First-principles data

Compound	Space group	System	Method	Remark	Result
GaP	-	yttrium-on-gallium substitution, zero net charge	PBEsol	from a small supercell, whose images affect the defect strongly	Y self-force constant (same in all directions) 10.8 eV/Å²
c-BN	-	yttrium-on-boron substitution, zero net charge	HSE06	from a small supercell, whose images affect the defect strongly	Y self-force constant (same in all directions) 38.5 eV/Å²
3C-SiC	F-43m	Y on C's site, charge +3, Y relaxed off the site	HSE06	from a small supercell, whose images affect the defect strongly	on-site spring constant k_min of yttrium in the most compliant direction 8.0 eV/Å²; intermediate principal value of the onsite force-constant tensor Φ_ii of the yttrium atom 19.1 eV/Å²; on-site force constant of Y along the stiffest direction 31.7 eV/Å²
rutile GeO2	P4_2/mnm	yttrium-on-germanium substitution, net charge -1 e	HSE06	-	on-site spring constant k_min of yttrium in the most compliant direction 14.6 eV/Å²; intermediate principal value of the onsite force-constant tensor Φ_ii of the yttrium atom 26.2 eV/Å²; on-site force constant of Y along the stiffest direction 34.3 eV/Å²
Si	-	substitutional yttrium dopant, q = +1, Y displaced from the lattice site after relaxation	r2SCAN	rough, as its electronic state depends on the k-points; sensitive to a small gap between the defect's levels	on-site spring constant k_min of yttrium in the most compliant direction 4.3 eV/Å²; intermediate principal value of the onsite force-constant tensor Φ_ii of the yttrium atom 7.3 eV/Å²; on-site force constant of Y along the stiffest direction 13.6 eV/Å²